{"compound": "a-InGaZnO4 obtained at a quenching rate of 270 K ps⁻¹", "system": "O atom (neighbours Zn at 1.86 Å (which has 3 O), Ga at 1.88 Å (3 O), Zn at 1.93 Å (4 O); 2.49 Å from the defect) at an O vacancy (charge +1; the missing O was bonded to 1 Ga and 2 Zn; nearest metals Ga at 1.6 Å, Zn at 2.0 Å, Zn at 2.4 Å, Ga at 2.7 Å and Ga at 2.7 Å)", "method": "HSE06 on r²SCAN geometries", "remark": "not checked against measurements; a learned potential made the glass; this form is never the stable one in HSE06", "isotropic hyperfine interaction constant of the ¹⁷O nucleus [MHz]": -79.0, "principal ¹⁷O HFCC (smallest in magnitude) [MHz]": -66.0, "¹⁷O hyperfine coupling A_yy (intermediate-magnitude principal value) [MHz]": -67.0, "principal ¹⁷O hyperfine coupling constant of largest magnitude [MHz]": -104}
{"compound": "amorphous InGaZnO_x (In/Ga/Zn molar ratio 2/1/2)", "system": "O atom (neighbours Ga at 1.87 Å (which has 4 O), Zn at 1.99 Å (4 O), In at 2.16 Å (6 O); 2.61 Å from the defect) at interstitial H (charge 0; as H on metal; nearest metals Zn at 1.7 Å, Zn at 2.8 Å, Ga at 2.9 Å, In at 3.2 Å and In at 3.3 Å)", "method": "LAK on r²SCAN geometries", "remark": "a learned potential made the glass; the structure isn't a minimum in HSE06; this form is never the stable one in HSE06", "isotropic hyperfine interaction constant of the ¹⁷O nucleus [MHz]": -33.0, "principal ¹⁷O HFCC (smallest in magnitude) [MHz]": -19.3, "¹⁷O hyperfine coupling A_yy (intermediate-magnitude principal value) [MHz]": -19.5, "principal ¹⁷O hyperfine coupling constant of largest magnitude [MHz]": -60.2}
{"compound": "amorphous Ga-Zn mixed oxide with a molar Ga-to-Zn ratio of 1:5", "system": "O atom (neighbours Zn at 1.87 Å (which has 2 O), Zn at 2.01 Å (4 O), Zn at 2.05 Å (4 O), Zn at 2.12 Å (4 O); 3.01 Å from the defect) at an O vacancy (charge +1; the missing O was bonded to 4 Zn; nearest metals Zn at 1.7 Å, Zn at 1.9 Å, Zn at 2.1 Å, Zn at 2.5 Å and Zn at 3.4 Å)", "method": "r2SCAN meta-GGA", "remark": "not checked against measurements; a learned potential made the glass; this form is never the stable one in HSE06", "isotropic hyperfine interaction constant of the ¹⁷O nucleus [MHz]": -19.2, "principal ¹⁷O HFCC (smallest in magnitude) [MHz]": -9.5, "¹⁷O hyperfine coupling A_yy (intermediate-magnitude principal value) [MHz]": -9.7, "principal ¹⁷O hyperfine coupling constant of largest magnitude [MHz]": -38.3}
{"compound": "Ga2O3 with an amorphous structure", "system": "O atom (neighbours Ga at 1.83 Å (which has 4 O), Ga at 1.92 Å (3 O), Ga at 1.92 Å (5 O); 3.17 Å from the defect) at an O vacancy (charge +1; the missing O was bonded to 2 Ga; nearest metals Ga at 1.9 Å, Ga at 2.9 Å, Ga at 3.1 Å, Ga at 3.4 Å and Ga at 3.5 Å)", "method": "r2SCAN meta-GGA", "remark": "not checked against measurements; a learned potential made the glass; this form is never the stable one in HSE06", "isotropic hyperfine interaction constant of the ¹⁷O nucleus [MHz]": -84.0, "principal ¹⁷O HFCC (smallest in magnitude) [MHz]": -72.0, "¹⁷O hyperfine coupling A_yy (intermediate-magnitude principal value) [MHz]": -73.0, "principal ¹⁷O hyperfine coupling constant of largest magnitude [MHz]": -108}